Q: What does r2SCAN+rVV10 give for wurtzite-type AlN with zinc substituted on 8.33% and titanium on 8.33% of the cation sites (film orientation (0001), biaxial strain -3%, one Al40Zn4Ti4N48 SQS, switching path: uniform, via layered hexagonal) (remark: this method missed its lab check; real films switch at far lower fields)?
A: The forward intrinsic coercive field (maximum-slope estimate from the switching path) is 46.7 MV/cm and the intrinsic coercive field from the maximum slope of the switching path, backward is 46.4 MV/cm.

Q: What does B3LYP-D4/C-PCM with no outer waters give for [Ti(C6H5O)(OH)(H2O)4]²⁺ in aqueous solution (octahedral, singlet, ligand bound by 1 phenolic O; ligand, in any protonation state: phenolate)?
A: The oxygen–hydrogen bond length for the most positive hydrogen is 0.973 Å, the ZPE is 544.6 kJ/mol and the coordination number of Ti is 6.

Q: What does PBEsol ΔSCF on r2SCAN+rVV10 geometries give for an O atom (in a molecule with no bond to the surface; bonded to H and Si; accepting an H bond from O, donating an H bond to O) of intact adsorbed SiMe3(OH) on a-SiO2 (4.1 OH/nm²) (areal coverage of 0.69 per square nanometer) (remark: not checked against measurements; one small patch, and a learned potential made the glass; the surface is metastable, as it has a lower form)?
A: The core-level O 1s binding-energy shift (relative to O bonded to H and Si in gaseous SiMe3(OH)) is -0.38 eV.

Task: estimate the r2SCAN on r2SCAN+rVV10 geometries result for a C atom (in C4H10Ga; bonded to 2 H, C and Ga; one of 2 alike) of reacted GaEt3 (split into C4H10Ga (on Al and N) and C2H5 (on Al)) on bare AlN(10-10) (coverage 1.08 per nm²) (remark: other products may be lower).
Answer: ground-state Bader charge of C -0.38 e, C Bader charge (core-hole state, incl. hole charge) -1.19 e, Bader electrons gained by the adsorbate upon core-hole creation (overestimates the charge transfer) 0.21 and range of initial-state C 1s core-level shifts among like atoms (max − min) 0.07 eV

Q: What does r2SCAN give for a complex of one oxygen vacancy and 2 fluorine atoms near the interface of Al2O3 on Al0.25Ga0.75N(0001) (0.8 Å into amorphous Al2O3 from interface 1 (Ga face, (0001), of Al0.25Ga0.75N)) (remark: one site in one model; shallow levels aren't counted)?
A: The stable charge state across the Al0.25Ga0.75N band gap is 0.00 e.

Q: What does ωB97M-V//ωB97X-D3(BJ) give for the post-reaction complex of the ligand exchange Mo(C2H5)Cl3 + Zn(C2H5)2 → Mo(C2H5)2Cl2 + Zn(C2H5)Cl in the gas phase (triplet state) (remark: not checked against measurements)?
A: The relative enthalpy at 298 K (vs. separated reactants) is -133.8 kJ/mol.

Q: What does PBEsol on r2SCAN+rVV10 geometries give for a freestanding (101)-oriented tetragonal HfO2 (P42/nmc) thin film with a thickness of 6 cation layers (indexed on a 3.6 × 3.6 × 5.2 Å cell, with 2 H2O taken up on each face, doped with 1 Ti for Hf per 45 Å² cell, dopants in the second cation layer at the face with the lower vacuum level before doping) (remark: not checked against measurements; the doped film is only metastable)?
A: The solution energy E_sol referenced to rutile-phase TiO2 and monoclinic HfO2 is -0.021 eV per Ti.

Q: What does rev-vdW-DF2//r2SCAN+rVV10 give for the etch step F2(g) → F (on the site's own Si and its neighbour Si) + F (on the site's own Si), with the surface's Si-Si parted (the first reaction of F2 near the Si-Si back bond of (*Si)(*SiF)SiF2; once the site has reacted with 1 F2) on (110)-oriented silicon in which every top surface atom carries one F atom (1.25 nm² surface cell) (remark: r2SCAN+rVV10 missed its lab check on barriers; another bond may react more easily)?
A: The E(TS) − E(adsorbed reactants) is 0.01 eV, the ETS (relative to separated reactants) is -0.11 eV, the reverse activation energy is 6.58 eV and the overall activation barrier ΔE‡ (largest uphill difference between any state and a subsequent one) is 0.01 eV.

Q: What does rev-vdW-DF2 give for solid MnSn(CO)5Cl3 (molecular crystal, space group P21/c, 8 formula units per primitive cell) (remark: this method missed its lab check on differences between like compounds; this functional's sublimation energies depend on the pseudopotentials)?
A: The static-lattice sublimation energy is 99.9 kJ/mol, the molar sublimation enthalpy Δ_subH_m(298 K) is 94.1 kJ/mol, the E(unrelaxed isolated molecule) − E(crystal per molecule) is 103.4 kJ/mol and the conformational energy change from the in-crystal to the relaxed gas-phase geometry is -3.5 kJ/mol.

Task: estimate the r2SCAN result for Cu_Ni substitutional defect at the coincidence-site interface of NiAl(110) and cubic (3C) SiC(111) with Si termination (areal solute density 1/1.16 nm⁻², commensurate 10:14 surface cells, θ = 10.9°, ε(SiC) = 1.4%, -0.6%) (remark: not checked against measurements; an idealized interface, with no sites tried inside the SiC).
Answer: E_seg,FS (substitutional site in bulk NiAl, solute on the NiAl fracture surface, negative if favourable) -0.37 eV

Task: estimate the rev-vdW-DF2 result for the reaction MoCp2Cl2* → MoCp2Cl* + Cl* on Mo(110) precovered with 5.7 CH3 per nm² (surface cell area 1.75 nm²).
Answer: Mo-Cl separation at the saddle point for the dissociating bond 3.57 Å, magnitude of the imaginary frequency at the transition state in the rigid-slab approximation 38 cm⁻¹, net adsorbate charge at the transition state from Bader analysis -1.66 e and E_ZPE(TS) − E_ZPE(IS) 0.00 eV

Task: estimate the PBEsol (partly with r2SCAN force constants) + T-matrix result for a cobalt dopant on a boron site in c-BN (-1 charge state with 3 unpaired e⁻) (remark: not checked against measurements; the defect's scattering is probably a little low; a charged defect's resonance can depend on the cell's size; leaves out scattering by the defect's spin or reorientation).
Answer: lowest frequency of resonant phonon scattering, identified from phase shifts, sharp or broad 6.9 THz

Q: What does ωB97X-D3(BJ) give for the product complex of the gas-phase ligand exchange Sc(N(CH3)2)3 + Si2H6 → ScH(N(CH3)2)2 + CH3N(CH3)SiH2SiH3 (spin singlet)?
A: The interatomic distance R(Sc-N) for the bond cleaved during the reaction is 2.27 Å, the MBO(Sc–N) for the bond broken during the reaction is 0.31, the interatomic distance R(Si-H) for the bond cleaved during the reaction is 2.65 Å, the MBO(Si–H) for the bond broken during the reaction is 0.05, the Sc–H distance (bond formed in the reaction) is 1.90 Å and the Mayer bond order of the new Sc–H bond made by the reaction is 0.80.

Task: estimate the r2SCAN+rVV10 result for a single iridium atom on the (100) face of niobium.
Answer: nearest Nb neighbor distance at the minimum-energy binding site 2.59 Å, adatom z coordinate at its ground-state site, with the clean surface's topmost atom at z = 0 1.46 Å, Bader charge at the lowest-energy site -1.35 e and absolute Hirshfeld spin moment of the adatom at its most stable site 0.36 Bohr magnetons

Q: What does RPBE on r2SCAN geometries give for an osmium dopant on a molybdenum site in MoSi2 (space group I4/mmm, No. 139) (chemical potentials bounded by the elemental phases or spontaneous vacancy formation, competing compounds not considered) (remark: not checked against measurements; may not be converged with the cell's size)?
A: The dissolution energy of Os from bulk Os (Mo-rich) is 0.85 eV and the dissolution energy of Os from bulk Os (Si-rich) is -0.53 eV.

Task: estimate the DD-r2SCAN result for the vacancy-yttrium pair (v_O–Y_Al) in alpha-Al2O3 (space group R-3c, No. 167) (net magnetization 1 μB (q = -1), 0 μB (q = -2)) (remark: the spin is unsure).
Answer: double acceptor level (-/2-) above Ev 9.09 eV and double acceptor level (-/2-) below Ec 1.06 eV

Q: What does transition-state theory with Eckart tunneling on ωB97M-V//ωB97X-D3(BJ) give for the gas-phase protolysis Ru(acac)2(CO)2 + H2O2 → Ru(acac)(OOH)(CO)2 + Hacac (Hacac: acetylacetone (enol), acac: acetylacetonate) (remark: this method missed its lab check on rates; part of the path wasn't followed, so the barrier may be higher)?
A: The log10 of the per-collision reaction probability at 100 °C in the high-pressure limit is -11.1, the log10 of the per-collision reaction probability at 200 °C in the high-pressure limit is -8.6, the log10 of the per-collision reaction probability at 300 °C in the high-pressure limit is -7.7 and the log10 of the per-collision reaction probability at 400 °C in the high-pressure limit is -7.2.

Task: estimate the r2SCAN result for the strontium-carbon pair (Sr_Hf–C_O) in monoclinic HfO2 (charge -2, on the O site with 3 Hf at 2.04 to 2.14 Å, atom: Hf with 6 O at 1.97 to 2.49 Å and 1 C at 2.11 Å, 2.1 Å from the defect).
Answer: ground-state Bader charge of Hf 2.44 e and Hf Bader charge variation ΔQ with respect to the perfect lattice -0.21 e

Task: estimate the r2SCAN result for tellurium at a substitutional site in diamond-cubic Ge (q = +1, spin S = 1/2).
Answer: off-center displacement of Te 0.00 Å

Task: estimate the LAK on r2SCAN geometries result for an H atom (neighbours In at 1.84 Å (which has 4 O), In at 1.95 Å (5 O); nearest O at 2.53 and 2.68 Å) at an O vacancy holding one H (charge -1; as H on metal; the missing O was bonded to 4 In; nearest metals In at 1.9 Å, In at 2.1 Å, In at 2.4 Å, In at 2.9 Å and Ga at 3.5 Å) in amorphous In-Ga-Zn oxide (In:Ga:Zn = 3:2:1) (remark: such values missed their lab check, which had only other elements; a learned potential made the glass; it may ionize in a larger cell; metals trap two of the electrons, and in HSE06 such forms are almost never as stable as charge +1).
Answer: quadrupolar coupling C_Q(²H) 0.059 MHz and quadrupolar asymmetry 0.20

Task: estimate the DD-RSH-CAM result for a silicon dopant on a selenium site in Ge4SeS3 (space group P-1, No. 2) (ordered alloy) (remark: a charge may not be stable).
Answer: transition level (4+/2+) above Ev 0.14 eV, transition level (4+/2+) below Ec 1.43 eV, double donor level (2+/+) above Ev 0.34 eV, double donor level (2+/+) below Ec 1.24 eV, donor level (+/0) above Ev 0.39 eV and donor level (+/0) below Ec 1.19 eV

Q: What does RPBE ΔSCF on r2SCAN+rVV10 geometries give for a Hf atom (bonded to 3 N and 5 C) of intact adsorbed HfCp(NMe2)3 on clean (111) surface of palladium (areal coverage of 0.95 per square nanometer) (remark: its lab check passed, but had no case like this; its calibration, in a metal, may not carry over; less sure for a transition metal in a compound)?
A: The Hf 4f7/2 binding energy (referenced to the Fermi level, calibrated to one measured line) is 15.88 eV.

Q: What does HSE06 ΔSCF on r2SCAN+rVV10 geometries give for a Zr atom (in C11H24N3Zr; bonded to 3 N and 5 C, and to O of the surface) of reacted ZrCp(NMe2)3 (turned into C11H24N3Zr (with H from the slab, on O)) on hydroxylated anatase TiO2(001), with 4.7 terminal OH per nm² (coverage 0.78 per nm²) (remark: not checked against measurements; the real surface's full reconstruction is left out; other products may be lower; less sure for a transition metal in a compound)?
A: The ΔEB(Zr 3d5/2) referenced to Zr bonded to 3 N and 5 C in gas-phase CpZr(NMe2)3 is 0.47 eV.

Task: estimate the HSE06 result for K on Zn's site in MgZnSe2 (space group P-4m2) (an ordered alloy) (remark: a lower state may be missing; a charge may not be stable; not checked against measurements).
Answer: emission FWHM at 300 K for electron capture in charge state 0 0.35 eV

Task: estimate the PBEsol on rescaled r2SCAN geometries result for a freestanding 3.08-nm-thick (111)-oriented thin film of Rh (space group Fm-3m, No. 225) (14 atomic planes, ordered array of 8 H adatoms per nm² on the upper surface, at 300 K, current flow in the [10-1] direction) (remark: not checked against measurements; functionals differ widely on its moments).
Answer: Sharvin conductance per unit width with EF shifted by -0.2 eV 68.8 G₀/nm, Sharvin conductance per unit width with EF shifted by -0.1 eV 68.2 G₀/nm, Sharvin conductance per unit width with EF shifted by +0.1 eV 66.0 G₀/nm and Sharvin conductance per unit width with EF shifted by +0.2 eV 67.3 G₀/nm

Task: estimate the RPBE on r2SCAN geometries result for La migration by the vacancy mechanism in OsAl (space group Pm-3m) (on Al's site, paired with a vacancy of Al, rich limits set by the pure elements or spontaneous vacancies, ignoring other compounds) (remark: the same calculation in r2SCAN missed its lab check; an upper bound; diffusion in real samples may be far faster).
Answer: diffusion activation energy at the equilibrium vacancy concentration under Os-rich conditions 5.20 eV and diffusion activation energy at the equilibrium vacancy concentration under Al-rich conditions 5.93 eV

Task: estimate the r2SCAN+rVV10 result for WF6 adsorbed on bare Ru(10-10) (coverage 1.09 per nm², intact).
Answer: closest bonding distance of adsorbate W to surface Ru 2.70 Å, closest bonding distance of adsorbate F to surface Ru 2.07 Å and largest Δr(W–F) upon adsorption 0.257 Å

Task: estimate the HSE06 result for the hydrogen-vacancy pair (H_i–v_Si) in 4H-SiC (space group P63mc, No. 186) (quasi-cubic Si site, spin moment 1 μB in charge state -2 and 0 μB in charge state -3).
Answer: triple acceptor level (2-/3-) above Ev 2.60 eV and triple acceptor level (2-/3-) below Ec 0.54 eV

Task: estimate the HSE06 result for the tellurium-arsenic pair (Te_As–As_Ga) in ZB GaAs (charge 0, spin 1/2, about C3v symmetry, nucleus: As with 4 Ga at 2.45 to 2.46 Å, 6.15 Å from the atom with the most spin, mean of 6 alike) (remark: the isotropic part lacks core polarization; in a test radical the isotropic part was over 25% off the all-electron value).
Answer: ⁷⁵As isotropic hfcc 44.2 MHz and ⁷⁵As anisotropic HFCC (A∥ − A_iso)/2 1.18 MHz

Q: What does r2SCAN give for an interstitial W atom in hydrogenated amorphous carbon (a-C:H) containing 36 at.% H (total cell charge 0, mean over cells of the lowest-energy site) (remark: not checked against measurements; the glass is a bond-switching model; the glass settled further in some cells; an electronic state is unsure)?
A: The solution energy with respect to elemental bulk W is 3.02 eV and the insertion energy relative to an isolated W atom is -4.90 eV.

Task: estimate the r2SCAN+rVV10 result for the ligand transfer Cl* + HCOOH → HCOO* + HCl, which hands HCOO to a top Cu atom (originally bonded to 3 Cl) on CuCl surface with (110) orientation (1.60 nm² surface cell) (remark: the whole slab distorted, so it may not be the real surface).
Answer: length of the newly formed O-Cu bond in the product 2.13 Å

Task: estimate the RPBE result for a Ge dangling bond (backed by two Si and one Ge) near the interface of SiO2 on relaxed Si0.5Ge0.5(001) (0.9 Å into the Si0.5Ge0.5 from interface 1, total charge 0, reaction: Ge• + HCl → Ge-Cl + H) (remark: one path at one site in one model; the released atom ends up bonded, not free; an end point may not be fully relaxed; the path dips below its start; not checked against measurements).
Answer: initial-state energy, EIS, with the lone neutral dangling bond and HCl in the gas phase as the energy zero 1.55 eV